First-principles data

We ran GGA-PBEsol on BP in P63mc, No. 186 (same cell size and shape as BAs) and found that its calculated band gap is 1.28 eV. In experiments on unstrained BP (F-43m), the band gap is 2.0 eV (298 K). We ran HSE06@PBE on SnPbSSe in Pm, No. 6 and found that its calculated band gap is 1.23 eV. When rutile SnO2 in P42/mnm, No. 136 (+2% equibiaxial strain in (001), other strain components zero) is calculated with HSEsol, the calculated band gap is 1.90 eV. As measured, SnO2 (P42/mnm) has a band gap of 3.5 eV (n-type electrode). When K5NaSe3 in P-62m is calculated with SCAN, the calculated band gap is 1.58 eV. When Cd3MnTe4 in Pmm2, No. 25 is calculated with HSE06, the calculated band gap is 1.88 eV. We ran LDA on NbWTiVO8 in Cm, No. 8 and found that its calculated band gap is 0.00 eV. When ordered K0.5Rb0.5CdF3 in Fm-3m, No. 225 is calculated with GGA-PBEsol, the calculated band gap is 2.98 eV. When GeTiN2 in R-3m, No. 166 (same cell size and shape as SnTiN2) is calculated with r²SCAN, the calculated band gap is 0.00 eV. When ordered Mg0.5Cd0.5CaO2 in P3m1, No. 156 is calculated with GGA-PBEsol, the calculated band gap is 1.25 eV. When CoAl3 in P4/mmm, No. 123 (+2.4% equibiaxial strain in (001), other strain components zero) is calculated with GGA-PBEsol, the calculated band gap is 0.00 eV. We ran GGA-PBE on Ti4Si3Ge in P2/m (-1% biaxial strain in the (001) plane) and found that its calculated band gap is 0.00 eV. We ran WC on CsPbI2Br perovskite in P4/mmm, No. 123 and found that its calculated band gap is 1.15 eV.